First-principles data

With PBEsol on HSE06 geometries, we obtain for the Al_{Si}-C_{Si} associate in 4H-silicon carbide (space group P63mc) (4H polytype, charge 0, spin 1/2, on the quasi-cubic site of Si and the quasi-cubic site of Si, about C1 symmetry, nucleus: C with 1 C at 1.59 Å, 2 Si at 1.94 Å and 1 Al at 2.16 Å, with the most spin) a carbon-13 contact hyperfine coupling of 20.2 MHz, a dipolar ¹³C hyperfine coupling constant T (A∥ = a_iso + 2T) of 22.9 MHz and an atomic spin population (Voronoi partitioning) of 0.238 electrons.